{"compound": "ordered AlSb0.5As0.5", "space_group": "P-4m2, tetragonal", "system": "F_Sb, ordered structure, atoms exchanged with the bulk elements", "method": "rev-vdW-DF2 with HSE06 band edges", "remark": "not checked against measurements", "formation energy (E_F = E_g/2) [eV]": -2.97, "most stable charge state with the Fermi level at midgap [e]": 0.00}
{"compound": "HfZrO4", "space_group": "Cmmm", "system": "interstitial Ar, with the pure elements as reservoirs", "method": "r²SCAN with HSE06 band edges", "remark": "a lower state may be missing; not checked against measurements", "formation energy (E_F = E_g/2) [eV]": 6.18, "most stable charge state with the Fermi level at midgap [e]": 0.00}
{"compound": "galena (PbS)", "space_group": "Fm-3m", "system": "interstitial Au, with the pure elements as reservoirs", "method": "r²SCAN+rVV10 with HSE06 band edges", "remark": "a lower state may be missing; not checked against measurements", "formation energy (E_F = E_g/2) [eV]": 1.55, "most stable charge state with the Fermi level at midgap [e]": 1}
{"compound": "InAl3P4", "space_group": "P-43m", "system": "Gd on Al's site, an ordered alloy, with the pure elements as reservoirs", "method": "HSE06", "remark": "the guest's 4f shell is frozen; not checked against measurements", "formation energy (E_F = E_g/2) [eV]": -0.15, "most stable charge state with the Fermi level at midgap [e]": 0.00, "energy of formation for net charge 0 with the electron chemical potential at the VBM [eV]": -0.15}
{"compound": "ordered Ga0.75Al0.25P", "space_group": "P-43m, cubic", "system": "Zr_Al, ordered structure, atoms exchanged with the bulk elements", "method": "r²SCAN with HSE06 band edges", "remark": "not checked against measurements", "formation energy (E_F = E_g/2) [eV]": 1.01, "most stable charge state with the Fermi level at midgap [e]": 1}
{"compound": "trigonal yttrium oxyfluoride", "system": "Ni_i, using elemental reference phases for the atomic chemical potentials", "method": "HSE06", "remark": "a lower state may be missing; a hybrid suits this metal reservoir poorly; not checked against measurements", "formation energy (E_F = E_g/2) [eV]": 2.67, "most stable charge state with the Fermi level at midgap [e]": 1, "energy of formation for net charge +4 with the electron chemical potential at the VBM [eV]": -4.14, "energy of formation for net charge +3 with the electron chemical potential at the VBM [eV]": -3.96, "energy of formation for net charge +2 with the electron chemical potential at the VBM [eV]": -3.34, "energy of formation for net charge +1 with the electron chemical potential at the VBM [eV]": -0.65}
{"compound": "ferroelectric lithium niobate", "system": "Mo_i, using elemental reference phases for the atomic chemical potentials", "method": "HSE06", "remark": "a lower state may be missing; an unsure finite-size correction; the guest may have taken a host atom's site; a hybrid suits this metal reservoir poorly; not checked against measurements", "formation energy (E_F = E_g/2) [eV]": -2.57}
{"compound": "orthorhombic antimony trisulfide", "system": "Te_S, Wyckoff 4c, CN = 3 (Sb), d_avg = 2.63 Å, μ_i = μ_i(elemental phase)", "method": "r²SCAN+rVV10 with HSE06 band edges", "remark": "a lower state may be missing; not checked against measurements", "formation energy (E_F = E_g/2) [eV]": 0.60, "most stable charge state with the Fermi level at midgap [e]": 0.00}